Calculated properties

At the HISS level, the Te-C pair (Te_Si–C_Si) in diamond cubic Si (#227) (total magnetic moment 1 μB for q = +1 and 0 μB for q = 0) shows a mass-weighted displacement ΔQ between the charge states (+1/0) of 0.97 amu^½ Å and a largest displacement of an atom between the charge states (+1/0) of 0.07 Å.
According to r2SCAN meta-GGA, a Zn atom (bonded to 4 O and 1 H; to 4 O without the defect; 1.79 Å from the defect) at an O vacancy with one H 4.2 Å away (charge -1; as H on metal; the missing O was bonded to 1 In and 3 Zn; the metals nearest to the vacant site are Ga at 1.5 Å, In at 1.8 Å, Zn at 2.5 Å, Zn at 2.6 Å and Zn at 3.3 Å) in amorphous In-Ga-Zn-O (In:Ga:Zn = 1:1:4) (remark: such values missed their lab check; a learned potential made the glass; metals trap two of the electrons, and in HSE06 such forms are almost never as stable as charge +1) has a quadrupole coupling C_Q of ⁶⁷Zn of 13.4 MHz and a field-gradient asymmetry η of 0.84.
According to r2SCAN meta-GGA, Mn substituting for Mo at the coincidence interface of tetragonal MoSi2(110) with Si-terminated 3C-SiC(111) (one solute atom per 0.71 nm², matched at 4:9 surface cells, rotated by 0.1°, SiC strained by -2% and -2.3%) (remark: not checked against measurements; an idealized interface, with no sites tried inside the SiC; includes a transfer of charge that parted faces wouldn't have) has a free-surface segregation energy from a substitutional site in bulk MoSi2 (negative if bound) (solute on the SiC fracture surface) of 0.17 eV.
At the LAK on r²SCAN geometries level, a Ga atom (bonded to 4 O; 1.50 Å from the defect) at an O vacancy (charge 0; the missing O was bonded to 2 Ga and 1 Zn; nearest metals Ga at 1.5 Å, Ga at 1.7 Å, Zn at 2.1 Å, Ga at 3.2 Å and In at 3.5 Å) in amorphous In-Ga-Zn oxide (In:Ga:Zn = 10:1:1) (remark: such values missed their lab check; a learned potential made the glass; it may ionize in a larger cell) shows a quadrupole coupling C_Q of ⁷¹Ga of -16.6 MHz.
According to r2SCAN meta-GGA, interstitial B (Bᵢ) diffusion in CNTi₂ (#141) (rate-limiting transition state for 3D diffusion, B with 1 N and 1 C neighbors) has a Bader charge of B of 1.33 e and a Bader volume of B of 3.5 Å³.
According to HISS, a substitutional Fe impurity at the Y site in C-type O₃Y₂ (at the Y site with 6 O neighbors (average distance 2.28 Å), spin moment 4 μB in the +1 charge state and 5 μB in the 0 charge state) (remark: such barriers missed their lab check, and real ones can be far lower) has a classical capture barrier from the configuration-coordinate curves (electron capture at charge +1) of 2.00 eV.
According to LAK with a full core hole on r²SCAN geometries, an O atom (neighbours Ga at 1.93 Å (which has 4 O), Ga at 1.95 Å (5 O), Ga at 1.95 Å (3 O), Zn at 2.37 Å (6 O); 2.67 Å from the defect) at an O vacancy (charge 0; the missing O was bonded to 3 Ga; nearest metals Ga at 1.5 Å, Ga at 1.6 Å, Ga at 2.8 Å, Ga at 3.1 Å and Ga at 3.7 Å) in amorphous gallium zinc oxide with an atomic Ga:Zn ratio of 5:1 (convolved with a 1 eV broadening function, energies calibrated on the observed peak of ZnO) (remark: not checked against measurements; a learned potential made the glass) has a peak cross-section of the O K-edge absorption (1st of 3 peaks) of 1.25 Mb, a peak cross-section of the O K-edge absorption (2nd of 3 peaks) of 0.87 Mb and a peak cross-section of the O K-edge absorption (3rd of 3 peaks) of 0.83 Mb.
According to HSE06 hybrid DFT, Be on Al's site next to Hf on Al's site in wurtzite AlN (P63mc) (charge -1, spin 1/2, about C1 symmetry, nucleus: Be with 4 N at 1.77 to 1.94 Å, part of the defect, 2.92 Å from the atom with the most spin) has a principal ⁹Be hyperfine value (smallest in size) of -0.46 MHz, a principal ⁹Be hyperfine value (middle in size) of -0.54 MHz and a principal ⁹Be hyperfine value (largest in size) of -1.14 MHz.